Calculations on K2Li8NbVO10 (space group P1) with DFT-PBEsol (remark: doubtful) yield a conduction-band effective mass of 8.75 m_e.
With DFT-PBEsol, we obtain for SnGeSi2O8 (space group Pmmm) ((001) plane strained biaxially by +2%) a conduction-band effective mass of 0.27 m_e.
Calculations on BaZrO2Cl2 (space group P4mm) (P = 8 GPa) with GLLB-SC yield a conduction-band effective mass of 0.79 m_e.
With DFT-PBE, we obtain for InSc2AlO6 (space group R3) ((0001) plane strained biaxially by +1%) a conduction-band effective mass of 0.49 m_e.
Calculations on a nanosheet of ZrSSe (-1.5% in-plane biaxial strain) with GLLB-SC yield a conduction-band effective mass of 0.45 m_e.
With DFT-r2SCAN, we obtain for SrAl2TiO6 (space group P4/mmm) (in the SrAl2ZrO6 lattice) a conduction-band effective mass of 1.00 m_e.
With SCAN, we obtain for cinnabar-type HgSe (space group P3121) a conduction-band effective mass of 0.84 m_e. In experiments on HgSe (F-43m), the electron mass is 0.03 m_e (density-of-states).
With DFT-PBE, we obtain for a sheet of InGaSe2 (+1.5% biaxial strain in its plane) a conduction-band effective mass of 0.16 m_e.
Calculations on KNaTa2O6 (space group P4/mmm) with DFT-PBE (remark: doubtful) yield a conduction-band effective mass of 0.41 m_e.
With DFT-PBE, we obtain for ordered In0.5Al0.5N (space group P3m1) a conduction-band effective mass of 0.14 m_e.
With DFT-PBEsol, we obtain for Rb2PbO3 (space group Cmcm) a conduction-band effective mass of 0.42 m_e.
Calculations on Cs2Pb2Cl3Br3 (space group Cm) ((100) plane strained biaxially by -1.6%) with DFT-PBEsol yield a conduction-band effective mass of 0.26 m_e.